Crystal & System & Functional & Remark & Saddle-point energy with respect to the gaseous reactant [eV] \\
\hline
elementary step Si$_{2}$H$_{6}$* → SiH$_{3}$SiH$_{2}$* + H* on Br-covered Mo(110) with 3.6 preadsorbed Br atoms per nm² & slab area 1.12 × 10⁻¹⁴ cm² per cell & rev-vdW-DF2 & this method missed its lab check on clean surfaces' barriers; a reactant or product has no intact minimum; further bonds break past the saddle & -3.78 \\
H$_{2}$O* → OH* + H* on EtCp-precovered Ru(0001) (1.9 EtCp/nm²) & slab area 1.59 × 10⁻¹⁴ cm² per cell & rev-vdW-DF2 & this method missed its lab check on clean surfaces' barriers; any barrier to entering the layer is left out & 0.12 \\